Compound & Symmetry & Method & Result & lab value \\
\hline
Au$_3$In$_5$La$_2$ & Cmc2$_1$, no. 36 & r²SCAN & mass per unit volume 9.98 g/cm3; decomposition energy (negative if stable) -4 meV atom⁻¹; atomisation energy per atom 3.69 eV/atom; total DOS at the Fermi energy 0.42 per eV per atom & - \\
HgCdTe2 & I-42d & r2SCAN+rVV10 & mass per unit volume 6.81 g/cm3; decomposition energy (negative if stable) 5 meV atom⁻¹; atomisation energy per atom 2.10 eV/atom & - \\
Tm2Ir2Cu & Immm & r²SCAN & mass per unit volume 13.94 g/cm3; decomposition energy (negative if stable) 25 meV atom⁻¹; total DOS at the Fermi energy 0.50 per eV per atom & - \\
beta-mercury sulfide & F-43m, no. 216 & r²SCAN & mass per unit volume 7.42 g/cm3; decomposition energy (negative if stable) 31 meV atom⁻¹; atomisation energy per atom 1.92 eV/atom; total DOS at the Fermi energy 0.00 per eV per atom & density = 7730 kg/m³ (β, 298 K), cohesive energy = 95 kcal/mol (four-coordinate structure) \\
TlYTe2 & R-3m & r2SCAN+rVV10 & mass per unit volume 6.68 g/cm3; decomposition energy (negative if stable) -53 meV atom⁻¹; atomisation energy per atom 4.17 eV/atom & density = 6.49 g/cm³ (α-NaFeO2 type, X-ray density) \\
Ba$_7$O$_{32}$W$_8$Zn & P1, no. 1 & r²SCAN & mass per unit volume 6.30 g/cm3; decomposition energy (negative if stable) 31 meV atom⁻¹; atomisation energy per atom 6.30 eV/atom & - \\
CdMg$_2$Se$_3$ & Cc, no. 9 & r2SCAN+rVV10 & mass per unit volume 4.12 g/cm3; decomposition energy (negative if stable) 14 meV atom⁻¹; atomisation energy per atom 3.38 eV/atom & - \\
C$_4$Ta$_3$Ti & Pm-3m, no. 221 & r²SCAN & mass per unit volume 12.17 g/cm3; atomisation energy per atom 8.19 eV/atom; total DOS at the Fermi energy 0.286 per eV per atom & - \\
InS$_3$Sc & I4$_1$/amd, no. 141 & r2SCAN+rVV10 & mass per unit volume 3.68 g/cm3; decomposition energy (negative if stable) 34 meV atom⁻¹; atomisation energy per atom 4.68 eV/atom & - \\
Al$_{16}$Bi$_8$PoSe$_{31}$ & P1, no. 1 & HSEsol & mass per unit volume 5.23 g/cm3; decomposition energy (negative if stable) 11 meV atom⁻¹ & - \\
La4Sc4BO10 & C2/m & r²SCAN & mass per unit volume 5.55 g/cm3; atomisation energy per atom 6.73 eV/atom & - \\
GaGeLa & P3m1, no. 156 & r²SCAN & mass per unit volume 6.56 g/cm3; decomposition energy (negative if stable) -28 meV atom⁻¹; atomisation energy per atom 4.41 eV/atom; total DOS at the Fermi energy 0.17 per eV per atom & - \\
GeO$_5$Sc$_2$ & C2/c, no. 15 & r²SCAN & mass per unit volume 4.04 g/cm3; decomposition energy (negative if stable) 44 meV atom⁻¹; atomisation energy per atom 6.34 eV/atom & - \\
Cu$_2$GeSSe$_2$ & Imm2, no. 44 & r²SCAN & mass per unit volume 5.27 g/cm3; decomposition energy (negative if stable) 33 meV atom⁻¹; atomisation energy per atom 3.59 eV/atom; total DOS at the Fermi energy 0.15 per eV per atom & - \\
Nb$_2$O$_{12}$Y$_5$ & C2/m, no. 12 & r²SCAN & mass per unit volume 5.35 g/cm3; decomposition energy (negative if stable) 17 meV atom⁻¹; atomisation energy per atom 7.14 eV/atom & - \\
Y3Fe2Ge7 & Cmmm & r²SCAN & mass per unit volume 6.62 g/cm3; decomposition energy (negative if stable) 60 meV atom⁻¹; atomisation energy per atom 4.55 eV/atom; total DOS at the Fermi energy 0.49 per eV per atom & - \\
AsGeIr & P2$_1$/c, no. 14 & r²SCAN & mass per unit volume 11.03 g/cm3; decomposition energy (negative if stable) 6 meV atom⁻¹; atomisation energy per atom 5.03 eV/atom; total DOS at the Fermi energy 0.03 per eV per atom & - \\
Ni$_2$PdSi$_4$ & R-3m, no. 166 & r²SCAN & mass per unit volume 5.88 g/cm3; decomposition energy (negative if stable) 23 meV atom⁻¹; atomisation energy per atom 5.00 eV/atom; total DOS at the Fermi energy 0.24 per eV per atom & - \\
Gd$_3$Sn & Pm-3m, no. 221 & r²SCAN & mass per unit volume 8.41 g/cm3; decomposition energy (negative if stable) 20 meV atom⁻¹; atomisation energy per atom 4.36 eV/atom; total DOS at the Fermi energy 0.47 per eV per atom & - \\
U3Sb4 & I-43d & r2SCAN+rVV10 & mass per unit volume 10.22 g/cm3; decomposition energy (negative if stable) 29 meV atom⁻¹; atomisation energy per atom 4.76 eV/atom; total DOS at the Fermi energy 0.65 per eV per atom & - \\
CuGdO$_8$W$_2$ & P-1, no. 2 & r2SCAN+U & mass per unit volume 7.86 g/cm3; decomposition energy (negative if stable) 11 meV atom⁻¹ & - \\
ordered Tl$_3$Te$_{1.5}$S$_{0.5}$ & P2$_1$/c, no. 14 & r²SCAN & mass per unit volume 7.08 g/cm3; decomposition energy (negative if stable) 99 meV atom⁻¹; atomisation energy per atom 2.48 eV/atom & - \\
Ba$_7$Cu$_4$La$_{16}$O$_{40}$Pt$_4$V & C2, no. 5 & r2SCAN+U & mass per unit volume 7.30 g/cm3; decomposition energy (negative if stable) 96 meV atom⁻¹ & - \\
Sc2SiSe & I41/amd & r²SCAN & mass per unit volume 3.98 g/cm3; decomposition energy (negative if stable) 52 meV atom⁻¹; atomisation energy per atom 5.14 eV/atom; total DOS at the Fermi energy 0.15 per eV per atom & - \\